Calculated properties

Within r²SCAN, orthorhombic Yb$_{3}$Ag$_{2}$HgGe$_{3}$ (Amm2) is found to have a ΔH$_{f}$ of -0.58 eV/atom.

monoclinic Mg$_{6}$InGa$_{5}$ (C2/m) was studied in optB86b-vdW, where its density of states N(E) averaged over approximately E$_{F}$ ± 0.4 eV equals 0.355 states/eV per atom.

The (010) surface plane of orthorhombic MnBiSe$_{2}$Br (Pnma) (8.0 Å thick layer) was studied in GGA-PBEsol (remark: not the ground state), where its electron affinity (EA) equals 4.29 eV.

Within optB86b-vdW, Ni incorporated on the Al sublattice (8-fold site) in orthorhombic Pd$_{5}$Al$_{3}$ (Pbam) (1-in-12 replacement) is found to have a density of states N(E) averaged over approximately E$_{F}$ ± 0.4 eV of 0.298 states/eV per atom.

Within GGA-PBEsol, orthorhombic Ba$_{5}$Ag$_{3}$ (Fmmm) is found to have a density of states N(E) averaged over approximately E$_{F}$ ± 0.4 eV of 0.992 states/eV per atom.

Fe incorporated on the Cu sublattice in orthorhombic RhCu$_{2}$Al$_{4}$ (Cmmm) (1-in-8 replacement) was studied in HSE (remark: doubtful), where its total magnetic moment per cell equals 1.498 μ_B and its maximum local spin moment equals 1.980 μ_B.

Within HSE, the neutral Cu vacancy in rhombohedral Nb$_{2}$Co$_{3}$Cu (R$\bar{3}$m) (24-atom host supercell) (remark: doubtful: the cells may be in different spin or electronic states, so their differences needn't come from the stated change) is found to have a density of states N(E) averaged over approximately E$_{F}$ ± 0.4 eV of 0.502 states/eV per atom and a total magnetic moment per cell of 28.74 μ_B.

A (110)-oriented slab of K$_{2}$CuO$_{2}$ (thickness ≈ 11 Å, indices referred to the ordered cell) was studied in LDA (remark: doubtful: the run may have ended in a false, metastable or unconverged electronic or spin state), where its work function equals 4.04 eV.

The (11$\bar{2}$0) surface plane of hexagonal Ru$_{3}$Ni (P$\bar{6}$m2) (4.0 Å thick layer) was studied in GGA-PBEsol, where its calculated band gap E$_{g}$ equals 0.00 eV.

The neutral O vacancy (site 1 of 2) in rhombohedral NaScPb$_{2}$O$_{6}$ (R3) (30-atom host supercell) was studied in GGA-PBEsol, where its calculated maximum bandgap in the neighbourhood of the Fermi energy equals 0.365 eV and its calculated HOMO-LUMO energy gap ΔE$_{HL}$ equals 0.365 eV.

Np4S3O (Pm-3m) was studied in r²SCAN, where its total magnetic moment per atom equals 2.16 Bohr magnetons per atom.

The (11$\bar{2}$0) surface plane of rhombohedral SrMg$_{2}$Pt (R3m) (6.9 Å thick layer) was studied in r²SCAN, where its density of states N(E) averaged over approximately E$_{F}$ ± 0.2 eV equals 0.501 states/eV per atom.

Within GGA-PBEsol, the (101) surface of Ti5Te4 (I4/m) (6.9 Å film) is found to have a density of states N(E) averaged over approximately E$_{F}$ ± 0.2 eV of 1.125 states/eV per atom.

Within r2SCAN+rVV10, Sb incorporated on the Cr sublattice in L12-ordered CrPt$_{3}$ (1-in-8 replacement) (remark: doubtful) is found to have a ΔE$_{sub}$ of 0.63 eV.

A neutral Ni-on-S antisite defect (4-fold site) in cubic Ni$_{4}$AuS$_{8}$ (F$\bar{4}$3m) (pure-element reservoirs, 26-atom supercell) was studied in GGA-PBEsol, where its defect formation energy equals 1.72 eV.

Within PET-OMat-S (machine-learned potential), monoclinic Hf$_{2}$Ni$_{2}$Zn$_{3}$ (C2/m) is found to have a lowest zone-center optical phonon frequency (negative if imaginary) of 99.71 cm-1.

The (110) surface of Ti2MoAu (P4/mmm) (9.1 Å film) was studied in r²SCAN, where its density of states N(E) averaged over approximately E$_{F}$ ± 0.2 eV equals 0.760 states/eV per atom.

Within HSE, orthorhombic Cu$_{2}$O$_{3}$ (Cmmm) is found to have a maximum local spin moment of 1.009 μ_B.

The (010) surface plane of monoclinic HgSbTeI (Cm) (8.5 Å thick layer) was studied in r²SCAN, where its ionization potential equals 5.24 eV.

Within r²SCAN, a (010)-oriented slab of Nb$_{3}$MoRu$_{2}$ (~13 Å thick ({110} of the parent cubic lattice)) is found to have a density of states N(E) averaged over approximately E$_{F}$ ± 0.2 eV of 0.711 states/eV per atom.

Ir incorporated on the Co sublattice (site 2 of 2) in tetragonal Co$_{3}$Pd$_{5}$ (P4/mmm) (Ir doping level: 8.33%) was studied in HLE17, where its density of states N(E) averaged over approximately E$_{F}$ ± 0.4 eV equals 0.638 states/eV per atom, its spin polarization P close to the Fermi level equals -55.44 %, its total magnetic moment per cell equals 27.95 μ_B and its maximum local spin moment equals 2.092 μ_B.

As incorporated on the Ge sublattice in hexagonal Mg$_{3}$PtGa$_{3}$Ge$_{2}$ (P$\bar{6}$2m) (As doping level: 8.33%) was studied in r²SCAN (remark: doubtful), where its density of states N(E) averaged over approximately E$_{F}$ ± 0.4 eV equals 0.185 states/eV per atom.

Within EV93, As incorporated on the Sb sublattice (5-fold site) in a sheet of InSb$_{2}$S$_{4}$F (1-in-8 replacement) (remark: doubtful) is found to have an ionization potential of 5.62 eV.

The (100) surface plane of monoclinic KEuPdO$_{3}$ (C2/m) (12.6 Å thick layer) was studied in HISS, where its electron affinity (EA) equals 1.47 eV.

Within r²SCAN, Re incorporated on the W sublattice in orthorhombic HfWSi (Pnma) (1-in-8 replacement) is found to have an a of 6.908 Å, a cell length b of 3.494 Å, a c lattice constant of 8.131 Å, an avg. dopant–NN distance (6 neighbors) of 2.619 Å and a change in average atomic volume of -0.493 %.

Within r²SCAN, C incorporated on the N sublattice (next to 6 Hf) in triclinic Hf$_{4}$ZrTiN$_{6}$ (P$\bar{1}$) (1-in-12 replacement) is found to have an a of 3.193 Å, a cell length b of 5.527 Å, a c lattice constant of 8.412 Å, an avg. dopant–NN distance (6 neighbors) of 2.255 Å and a change in average atomic volume of 0.641 %.

Within HSEsol, the (001) surface plane of monoclinic RhCo$_{3}$Ni$_{2}$Al$_{6}$ (C2/m) (12.2 Å thick layer) is found to have a density of states N(E) averaged over approximately E$_{F}$ ± 0.2 eV of 0.225 states/eV per atom, a spin polarization P close to the Fermi level of 9.93 % and a maximum local spin moment of 1.589 μ_B.

Within r²SCAN, a neutral In-on-As antisite defect (site 2 of 5) in tetragonal ordered In$_{0.25}$Al$_{0.75}$As (P$\bar{4}$m2) (pure-element reservoirs, 32-atom supercell) is found to have a defect formation energy of 2.83 eV.

The (0001) surface plane of trigonal CoNi$_{2}$Cu$_{2}$ (P$\bar{3}$m1) (10.2 Å thick layer) was studied in r²SCAN, where its surface energy equals 1.56 J/m^2.

Within r2SCAN+SOC, tetragonal La$_{2}$AgSn$_{2}$ (P4/mbm) is found to have a density of states N(E) averaged over approximately E$_{F}$ ± 0.2 eV of 0.587 states/eV per atom.

rhombohedral ScSnO$_{2}$ (R$\bar{3}$m) was studied in MACE-MPA-0 (machine-learned potential), where its lowest zone-center optical phonon frequency (negative if imaginary) equals 45.91 cm-1.

A neutral Ga vacancy in InGa2AlSb4 (P-4m2) (32-atom cell, from the pure elements) was studied in GGA-PBEsol, where its defect formation energy equals 1.99 eV.